Computed values

We ran r2SCAN+rVV10 on NMe3 adsorbed on bare Co(0001) (molecular adsorption, coverage 1.19 nm⁻²) and found that its deformation energy of the surface is 0.18 eV, its deformation energy of the adsorbate is 0.05 eV, its interaction energy of the deformed adsorbate and surface is -1.43 eV and its nonlocal dispersion term of the adsorption energy is -0.44 eV.
We ran r2SCAN+rVV10 on Ge(OEt)4 adsorbed on α-cristobalite SiO2(101) with 4.9 single silanols per nm² (molecular adsorption, coverage 0.61 nm⁻²) and found that its deformation energy of the surface is 0.32 eV, its deformation energy of the adsorbate is 0.22 eV, its interaction energy of the deformed adsorbate and surface is -1.78 eV and its nonlocal dispersion term of the adsorption energy is -0.51 eV.
When HNMe2 adsorbed on Si(100)-(2×1), with one NH2 and one H on each dimer, and every NH2 on the same side of the row (molecular adsorption, coverage 0.85 nm⁻²) is calculated with r2SCAN+rVV10, the deformation energy of the surface is 0.05 eV, the deformation energy of the adsorbate is 0.00 eV, the interaction energy of the deformed adsorbate and surface is -0.54 eV and the nonlocal dispersion term of the adsorption energy is -0.16 eV.
When ZnEt2 adsorbed on bare β-Mo2N(001) (coverage 0.69 per nm², intact) is calculated with r2SCAN+rVV10 (remark: the surface is metastable, as it has a lower form; at best metastable, as a reacted form is lower in r2SCAN+rVV10), the deformation energy of the surface is 0.27 eV, the deformation energy of the adsorbate is 0.81 eV, the interaction energy of the deformed adsorbate and surface is -3.43 eV and the nonlocal dispersion term of the adsorption energy is -0.63 eV.
When hexafluoroacetylacetone (enol) adsorbed on bare Ru(0001) (molecular adsorption, coverage 0.99 nm⁻²) is calculated with r2SCAN+rVV10, the deformation energy of the surface is 0.25 eV, the deformation energy of the adsorbate is 2.55 eV, the interaction energy of the deformed adsorbate and surface is -5.60 eV and the nonlocal dispersion term of the adsorption energy is -0.92 eV.
We ran r2SCAN+rVV10 on atomic Cl adsorbed on hydroxylated α-Al2O3(0001), with 15.3 bridging OH per nm² (areal density of adsorbates: 0.73 nm⁻²) and found that its deformation energy of the surface is 0.18 eV, its interaction energy of the deformed adsorbate and surface is -1.28 eV, its nonlocal dispersion term of the adsorption energy is -0.13 eV, its zero-point energy change on adsorption is 0.02 eV and its highest harmonic wavenumber of the adsorbate is 179 cm-1.
When AlCl3 adsorbed on bare Cu2O(111) (coverage 0.81 per nm², intact) is calculated with r2SCAN+rVV10 (remark: distant slab atoms move, so it may depend on the cell's size; the surface is metastable, as it has a lower form), the deformation energy of the surface is 1.07 eV, the deformation energy of the adsorbate is 0.94 eV, the interaction energy of the deformed adsorbate and surface is -5.44 eV, the nonlocal dispersion term of the adsorption energy is -0.38 eV, the zero-point energy change on adsorption is 0.04 eV and the highest harmonic wavenumber of the adsorbate is 759 cm-1.
We ran r2SCAN+rVV10 on SiI4 adsorbed on hydroxylated monoclinic HfO2(-111), with 2.3 terminal OH and 2.3 bridging OH per nm² (coverage 0.76 per nm², intact) (remark: partly dissociated, with a bond stretched by over 18%; at best metastable, as a reacted form is lower in r2SCAN+rVV10) and found that its deformation energy of the surface is 1.52 eV, its deformation energy of the adsorbate is 2.21 eV, its interaction energy of the deformed adsorbate and surface is -5.08 eV, its nonlocal dispersion term of the adsorption energy is -0.66 eV, its zero-point energy change on adsorption is 0.02 eV and its highest harmonic wavenumber of the adsorbate is 726 cm-1.
When AlMe3 adsorbed on a free monolayer of h-BN (molecular adsorption, coverage 0.74 nm⁻²) is calculated with r2SCAN+rVV10, the deformation energy of the surface is 0.14 eV, the deformation energy of the adsorbate is 0.17 eV, the interaction energy of the deformed adsorbate and surface is -0.90 eV and the nonlocal dispersion term of the adsorption energy is -0.31 eV.
When Cl2 on hydroxyl-covered wurtzite ZnO (10-10) with μ1-OH, bridging OH and H2O densities of 3.0, 3.0 and 3.0 nm⁻², respectively (molecular adsorption, coverage 0.75 nm⁻²) is calculated with r2SCAN+rVV10, the deformation energy of the surface is 0.35 eV, the deformation energy of the adsorbate is 0.14 eV, the interaction energy of the deformed adsorbate and surface is -1.00 eV, the nonlocal dispersion term of the adsorption energy is -0.21 eV, the zero-point energy change on adsorption is 0.02 eV and the highest harmonic wavenumber of the adsorbate is 375 cm-1.
We ran r2SCAN+rVV10 on SiH4 adsorbed on GaN(10-10) whose surface Ga and N atoms each bind a single F and a single H, respectively (molecular adsorption, coverage 1.01 nm⁻²) and found that its deformation energy of the surface is 0.00 eV, its deformation energy of the adsorbate is 0.00 eV, its interaction energy of the deformed adsorbate and surface is -0.32 eV, its nonlocal dispersion term of the adsorption energy is -0.15 eV, its zero-point energy change on adsorption is 0.04 eV and its highest harmonic wavenumber of the adsorbate is 2268 cm-1.
When SiH2(NHtBu)2 adsorbed on bare Ir(111) (molecular adsorption, coverage 0.63 nm⁻²) is calculated with r2SCAN+rVV10 (remark: at best metastable, as a reacted form is lower in r2SCAN+rVV10), the deformation energy of the surface is 0.01 eV, the deformation energy of the adsorbate is 0.05 eV, the interaction energy of the deformed adsorbate and surface is -0.99 eV and the nonlocal dispersion term of the adsorption energy is -0.76 eV.